Calculated properties

r2SCAN+rVV10 gives ordered Mo<sub>0.75</sub>W<sub>0.25</sub>O<sub>3</sub> (P4, No. 75) (remark: doubtful: the cell and its end members may not have kept one structure) an energy of mixing from WO3 and MoO3 in the P4/ncc structure of 2.835 meV/atom.
DFT-HSE06 predicts that ordered Mo<sub>0.25</sub>W<sub>0.75</sub>O<sub>3</sub> (P4, No. 75) (remark: doubtful: the cell and its end members may not have kept one structure) has an energy of mixing from WO3 and MoO3 in the P4/ncc structure of 3.915 meV/atom.